Computed values

When Zn2MoSiN4 (space group Pc) is calculated with DFT (r2SCAN), the magnetization M is 0.00 Bohr magnetons per atom.
When hexagonal W9Hg2O27 (space group P-62m) is calculated with hybrid DFT (HSE06), the formation energy from the elements is -1.95 eV atom⁻¹.
We ran r²SCAN+U+rVV10 on tetragonal BeCuO2 (space group P42/mmc) and found that its formation energy from the elements is -1.90 eV atom⁻¹.
We ran DFT (r2SCAN) on cubic Os2BaO6 (space group Fm-3m) and found that its mass per unit volume is 8.65 g/cm^3, its ΔE vs. competing phases is 139 meV atom⁻¹ and its cohesion energy is 5.49 eV atom⁻¹.
We ran r²SCAN+rVV10 on LaMg2MnGaP4 (space group P21/m) and found that its formation energy from the elements is -0.75 eV atom⁻¹.
When monoclinic Al2Zn2O5 (space group C2/m) is calculated with DFT (r2SCAN), the mean atomic volume is 9.8 Å^3/atom.
We ran r²SCAN+rVV10 on trigonal In4NaAs3 (space group P-3m1) and found that its bulk elastic modulus is 39 GPa.
We ran r²SCAN+U on trigonal TcFe2O5 (space group P-3c1) and found that its mean atomic volume is 10.4 Å^3/atom.
We ran r²SCAN+U on monoclinic VCr2O5 (space group P21/c) and found that its formation energy from the elements is -2.39 eV atom⁻¹.
We ran r²SCAN+rVV10 on monoclinic CuFeAsI (space group C2/m) (remark: the magnetic order is undecided) and found that its largest site-resolved magnetic moment is 2.80 Bohr magnetons, its spontaneous magnetization is 0.35 T, its spin polarization ratio at the Fermi energy (absolute value) is 22 % and its lowest energy among non-FM spin configurations, referenced to FM is 0.0 meV per magnetic atom.
When rhombohedral HfCu2O4 (space group R-3m) is calculated with DFT (r2SCAN), the mass per unit volume is 6.91 g/cm^3, the ΔE vs. competing phases is 321 meV atom⁻¹, the cohesion energy is 5.39 eV atom⁻¹ and the Fermi-level density of states is 0.63 per eV per atom.
We ran r²SCAN+rVV10 on Si2CO6 (space group C2/c) and found that its magnetization M is 0.00 Bohr magnetons per atom.